{"formula": "monoclinic FeSeS", "sg": "P2_1/c, monoclinic", "case": "at 300 K", "xc": "r²SCAN", "phononic part of the thermal conductivity for heat flow along the crystallographic a axis [W/mK]": 23, "lattice thermal conductivity κ_l in the b direction [W/mK]": 24, "κ_ph ∥ c [W/mK]": 25}